Calculated properties

In2Se2S (I41md), (1 0 1) face, a half-occupied layer of In termination above 3 Se; r2SCAN+rVV10; work function φ: 4.55 eV
AlTiN2 (P4/mmm), (001) surface, ending in TiN over AlN; r2SCAN meta-GGA; work function φ: 1.61 eV
Ta6MoIr (I4/mmm), (001) surface, ending in MoIr over 2 Ta; r2SCAN meta-GGA; work function φ: 4.01 eV
La6SbP2Te3 (C2/m), (0 0 1) face, Sb termination above La; r2SCAN+rVV10; work function φ: 4.63 eV
Sc2Ni3Si (P63/mmc), (10-10) surface, ending in Sc2Ni over 2 Ni; r2SCAN meta-GGA; work function φ: 3.65 eV
Fe2Al (P-3m1), (10-10) surface, ending in Fe over Fe; r2SCAN meta-GGA; work function φ: 3.88 eV
NiCr3(SO4)6 (R3), (10-11) surface, ending in O over CrO; r2SCAN meta-GGA; work function φ: 7.19 eV
CsCl-type CdSm (Pm-3m), (1 1 0) face, CdSm termination above CdSm; r2SCAN meta-GGA; work function φ: 3.46 eV
Cr2FeTe4 (C2/m), (1 0 0) face, a half-occupied layer of Fe termination above 2 Te; r2SCAN meta-GGA; work function φ: 4.38 eV
NiYSi (Pnma), (0 0 1) face, Y termination above NiSi; r2SCAN meta-GGA; work function φ: 2.79 eV
Sn4AlAg3Ba2 (P-4m2), (0 0 1) face, a half-occupied layer of Ba termination above Sn; r2SCAN meta-GGA; work function φ: 2.41 eV
europium aluminum borate (C2), (1 1 0) face, O termination above O, B and EuO; r2SCAN meta-GGA; work function φ: 6.58 eV
hexavanadium tridecaoxide (Fmmm), (0 1 3) face, O termination above O and VO; r2SCAN meta-GGA; work function φ: 5.20 eV
Mo4Zr9B (P63/mmc), (10-11) face, a half-occupied layer of Mo termination above Zr; r2SCAN meta-GGA; work function φ: 3.76 eV
Sn2Y2La2O (I4/mmm), (1 0 1) face, a half-occupied layer of YO termination above La; r2SCAN meta-GGA; work function φ: 2.47 eV
Bi2Ru2O7 (Fd-3m), (110) surface, ending in BiRuO3 over 2 O; r2SCAN meta-GGA; work function φ: 3.75 eV
Cu3AsSe2S2 (C2), (0 0 1) face, a half-occupied layer of Cu termination above Se; r2SCAN meta-GGA; work function φ: 4.82 eV
IrNiO4 (I41md), (1 0 0) face, O termination above NiIrO2; r2SCAN meta-GGA; work function φ: 6.48 eV
Fe2Nb4N (Fd-3m), (1 0 0) face, 4 Nb termination above Nb; r2SCAN meta-GGA; work function φ: 3.86 eV
ditungsten nitride (P63/mmc), (10-10) face, W2N termination above W2N; r2SCAN meta-GGA; work function φ: 4.88 eV
Al3Cu2IrY3 (P-62m), (11-20) face, 2 Al termination above IrCu2; r2SCAN meta-GGA; work function φ: 4.08 eV
SrBa2As4 (Fdd2), (1 0 1) face, 2 As termination above Sr; r2SCAN+rVV10; work function φ: 3.72 eV
InAuTi (F-43m), (1 0 0) face, Au termination above TiIn; r2SCAN meta-GGA; work function φ: 4.44 eV
Rh3ScSi7 (R-3c), (10-11) face, RhSi termination above Sc; r2SCAN meta-GGA; work function φ: 4.34 eV